Computed values

A substitutional germanium dopant neighboring a substitutional gold dopant in c-silicon (charge 0, spin 3/2, about C3v symmetry, nucleus: Ge with 3 Si at 2.38 Å and 1 Au at 2.52 Å, part of the defect, 2.52 Å from the atom with the most spin) was studied in DFT-HSE06 (remark: the ground state is unsure; the isotropic part lacks core polarization), where its isotropic hyperfine coupling A_iso of the ⁷³Ge nucleus equals -15.5 MHz and its ⁷³Ge dipolar hyperfine constant T (A∥ = a_iso + 2T) equals -5.18 MHz.
MoO2Cl2 on CO-precovered Mo(110) (10.7 CO/nm²) (1.12 nm² of surface per periodic cell) was studied in rev-vdW-DF2 (remark: it may split as it lands), where its shortest Mo_ads–Mo_surf distance equals 2.75 angstrom, its minimum bond length from adsorbed-species chlorine to surface molybdenum equals 2.56 angstrom, its minimum bond length from adsorbed-species oxygen to surface molybdenum equals 2.00 angstrom, its maximum Mo–Cl bond distance in the adsorbate equals 2.49 angstrom and its maximum Mo–O bond distance in the adsorbate equals 2.37 angstrom.
Within rev-vdW-DF2, the band of the symmetric N-H stretch of NH2 bonded to Si (one mode per cell) at the reacting site before the step N-HfCl3* + N2H4 → N-HfCl2(NHNH2)* + HCl (earlier: HfCl4 binds at N-H and loses Cl as HCl) on β-Si3N4(0001) with 6.0 NH2 and 6.0 NH per nm² (1.5 nm² cell) (remark: not checked against measurements) is found to have a surface-normal component of the infrared intensity per cell of 2.4 km/mol.
Within HSE06 ΔSCF on r²SCAN geometries, the nearest metal to an H on metal at an O vacancy holding two H (charge 0) in amorphous In-Zn-O with In:Zn = 1:5 (remark: not checked against measurements; a learned potential made the glass) is found to have an avg. ΔBE(Zn 2p) (10 Zn sites, vs. mean Zn BE of the defect-free film) of 0.25 eV, a Zn 2p binding energy minus its mean value in the defect-free film (minimum over 10 Zn sites) of -0.23 eV, a maximum ΔE_B(Zn 2p) over 10 Zn-occupied sites, referenced to the mean for Zn in the defect-free film of 0.99 eV and a Zn 2p XPS BE shift variability between sites where the probed atom is Zn (1 SD, n = 10) of 0.36 eV.